When intermetallic TaVIr2 in I-4m2, No. 119 (with the lattice vectors of TaCoIr2) is calculated with PET-OMat-S (machine-learned potential), the lowest q = 0 optical phonon frequency ν_opt (minus sign if imaginary) is 129.1 1/cm.

When K2RuO2F in P-3m1 is calculated with HSE06 (remark: doubtful: the result may have an error that comes from the set-up or the analysis), the lowest q = 0 optical phonon frequency ν_opt (minus sign if imaginary) is -188.3 1/cm.

We ran HSE06+D3 on Se5S3 in P1 (at 4 GPa) and found that its lowest q = 0 optical phonon frequency ν_opt (minus sign if imaginary) is 37.37 1/cm.

We ran r²SCAN on Rb3NaAuICl2 in Pm, No. 6 and found that its lowest q = 0 optical phonon frequency ν_opt (minus sign if imaginary) is 28.63 1/cm.

We ran PBEsol on intermetallic V2Fe in P-3m1, No. 164 (with the lattice vectors of V2Ru) and found that its lowest q = 0 optical phonon frequency ν_opt (minus sign if imaginary) is 185.4 1/cm.

We ran PBEsol on Mg4N2ClI in R-3m, No. 166 and found that its lowest q = 0 optical phonon frequency ν_opt (minus sign if imaginary) is 53.44 1/cm.

We ran HSE06 on Pb3SnSTe3 in R3m, No. 160 (uniaxial strain ε = -1% along [0001]) and found that its lowest q = 0 optical phonon frequency ν_opt (minus sign if imaginary) is -25.84 1/cm.

When intermetallic Ti6HfNb2In3 in Cmmm, No. 65 (+2.4% biaxial strain parallel to (001)) is calculated with r²SCAN, the lowest q = 0 optical phonon frequency ν_opt (minus sign if imaginary) is 29.05 1/cm.

When MgZn8 in I4/mmm is calculated with HSE06, the lowest q = 0 optical phonon frequency ν_opt (minus sign if imaginary) is 64.52 1/cm.

When SnBi2Te4 in R-3m is calculated with LDA, the lowest q = 0 optical phonon frequency ν_opt (minus sign if imaginary) is 33.09 1/cm.

We ran r²SCAN on Fe7Mn in Im-3m and found that its lowest q = 0 optical phonon frequency ν_opt (minus sign if imaginary) is 114.3 1/cm.

We ran r²SCAN on the magnesium lead sulfide Mg2PbS3 in P-3m1, No. 164 and found that its lowest q = 0 optical phonon frequency ν_opt (minus sign if imaginary) is 68.99 1/cm, its lattice thermal conductivity at room temperature, averaged over x, y and z is 2.260 W/(m K), its κ_lat ⊥ c at room temperature is 2.357 W/(m K), its lattice thermal conductivity in the c direction at room temperature is 2.067 W/(m K) and its directionally averaged lattice thermal conductivity at room temperature without isotope scattering is 2.273 W/(m K).